Calculated properties

Al3AsSb2 (Cm) | MACE-MPA-0 (machine-learned potential) | Hill-averaged shear modulus G_H: 26.58 GPa | VRH Young's modulus: 68.92 GPa | Poisson's ratio (Hill): 0.297 | hardness (Vickers, empirical estimate): 4.013 GPa | longitudinal sound velocity v_l (polycrystalline): 4.785 km s⁻¹ | v_t (polycrystal): 2.573 km s⁻¹
AuCl2Cs4H (P2/m) | PBEsol | Hill-averaged shear modulus G_H: 5.88 GPa | VRH Young's modulus: 15.14 GPa | Poisson's ratio (Hill): 0.287 | longitudinal sound velocity v_l (polycrystalline): 2.183 km s⁻¹ | v_t (polycrystal): 1.194 km s⁻¹
Hg3STe4Zn2 (Cm) | PBEsol | Hill-averaged shear modulus G_H: 17.80 GPa | VRH Young's modulus: 47.44 GPa | Poisson's ratio (Hill): 0.333 | longitudinal sound velocity v_l (polycrystalline): 3.156 km s⁻¹ | v_t (polycrystal): 1.580 km s⁻¹ | elastic Debye temperature θ_D: 170.4 K
AsBIn3Sb3 (Pm) | MACE-MPA-0 (machine-learned potential) | Hill-averaged shear modulus G_H: 14.57 GPa | VRH Young's modulus: 39.52 GPa | Poisson's ratio (Hill): 0.356 | hardness (Vickers, empirical estimate): 2.200 GPa | longitudinal sound velocity v_l (polycrystalline): 3.424 km s⁻¹ | v_t (polycrystal): 1.619 km s⁻¹
Hf4W (I4/m) | PET-OMat-S (machine-learned potential) | Hill-averaged shear modulus G_H: 30.65 GPa | VRH Young's modulus: 83.24 GPa | C11: 125.9 GPa | C12: 82.98 GPa | C13: 77.49 GPa | C33: 154.9 GPa
CoNbTa (Imma) | MACE-MPA-0 (machine-learned potential) | Hill-averaged shear modulus G_H: 74.09 GPa | VRH Young's modulus: 198.1 GPa | Poisson's ratio (Hill): 0.337 | longitudinal sound velocity v_l (polycrystalline): 5.092 km s⁻¹ | v_t (polycrystal): 2.525 km s⁻¹ | elastic Debye temperature θ_D: 335.9 K
B5P4Sb (Imm2) | GFN1-xTB (tight binding) | Hill-averaged shear modulus G_H: 121.7 GPa | VRH Young's modulus: 288.6 GPa | Poisson's ratio (Hill): 0.185 | hardness (Vickers, empirical estimate): 18.38 GPa | longitudinal sound velocity v_l (polycrystalline): 8.983 km s⁻¹ | v_t (polycrystal): 5.583 km s⁻¹
Al2S3 (Imm2) | PET-OMAD-S (machine-learned potential) | Hill-averaged shear modulus G_H: 22.20 GPa | VRH Young's modulus: 53.79 GPa | Poisson's ratio (Hill): 0.211 | longitudinal sound velocity v_l (polycrystalline): 5.089 km s⁻¹ | v_t (polycrystal): 3.079 km s⁻¹ | elastic Debye temperature θ_D: 365.6 K
GaIn3S4Te2 (Cm) | PBEsol | Hill-averaged shear modulus G_H: 12.13 GPa | VRH Young's modulus: 29.98 GPa | highest zone-center phonon frequency of the computed cell: 351.9 cm-1 | mixing enthalpy with respect to I41md Ga2S2Te and I41md In2S2Te: -0.798 meV per atom | Poisson's ratio (Hill): 0.236 | longitudinal sound velocity v_l (polycrystalline): 2.800 km s⁻¹
As2GaIn2P (P3m1) | PBEsol | Hill-averaged shear modulus G_H: 32.19 GPa | VRH Young's modulus: 82.41 GPa | C11: 110.0 GPa | C12: 40.66 GPa | C13: 34.62 GPa | C33: 122.2 GPa
B2Ir2LaN (I4/mmm) | SevenNet-0 (machine-learned potential) | Hill-averaged shear modulus G_H: 47.56 GPa | VRH Young's modulus: 134.0 GPa | C11: 291.5 GPa | C12: 255.3 GPa | C13: 195.7 GPa | C33: 332.2 GPa
AsCs2Li4Sb (Pmm2) | PBEsol+D3(BJ)+SOC | Hill-averaged shear modulus G_H: 12.55 GPa | VRH Young's modulus: 31.50 GPa | Poisson's ratio (Hill): 0.255 | longitudinal sound velocity v_l (polycrystalline): 3.141 km s⁻¹ | v_t (polycrystal): 1.801 km s⁻¹
CuK4P2S8 (P-1) | MACE-MPA-0+D3(BJ) (machine-learned potential) | Hill-averaged shear modulus G_H: 8.73 GPa | VRH Young's modulus: 22.57 GPa | Poisson's ratio (Hill): 0.292 | longitudinal sound velocity v_l (polycrystalline): 3.536 km s⁻¹ | v_t (polycrystal): 1.915 km s⁻¹ | elastic Debye temperature θ_D: 217.5 K
Ti3InB4 (Pmmm) | MACE-MPA-0 (machine-learned potential) | Hill-averaged shear modulus G_H: 136.2 GPa | VRH Young's modulus: 328.6 GPa | Poisson's ratio (Hill): 0.206 | longitudinal sound velocity v_l (polycrystalline): 8.036 km s⁻¹ | v_t (polycrystal): 4.889 km s⁻¹ | elastic Debye temperature θ_D: 723.3 K
Cu4K2Na2SeTe3 (Cm) | PBEsol | Hill-averaged shear modulus G_H: 21.14 GPa | VRH Young's modulus: 53.00 GPa | highest zone-center phonon frequency of the computed cell: 218.0 cm-1 | mixing enthalpy with respect to P-3m1 KNaCu2Te2 and P-3m1 KNaCu2Se2: 10.26 meV per atom | Poisson's ratio (Hill): 0.254 | longitudinal sound velocity v_l (polycrystalline): 3.678 km s⁻¹
Li4BaAs2 (R-3m) | PET-OMAD-S (machine-learned potential) | Hill-averaged shear modulus G_H: 28.46 GPa | VRH Young's modulus: 67.28 GPa | C11: 80.03 GPa | C12: 15.80 GPa | C13: 11.09 GPa | C33: 81.39 GPa